compound  symmetry  theory  calculated lowest direct band-gap energy E_dir [eV]
Ga2BAs3  Imm2  HSE06@PBE  1.339